First-principles data

reduced-density amorphous InGaZnO4 (ρ = 5.53 g cm⁻³), Zn atom (bonded to 4 O; to 6 O without the defect; 3.52 Å from the defect) at an O vacancy holding one H (charge -1; as H on metal; the missing O was bonded to 2 In and 1 Ga; nearest metals Ga at 2.0 Å, In at 2.6 Å, In at 2.9 Å, Ga at 2.9 Å and Zn at 3.3 Å) | DFT-r2SCAN (remark: such values missed their lab check; a learned potential made the glass; metals trap two of the electrons, and in HSE06 such forms are almost never as stable as charge +1) | C_Q(⁶⁷Zn): 28.5 MHz | ηQ: 0.31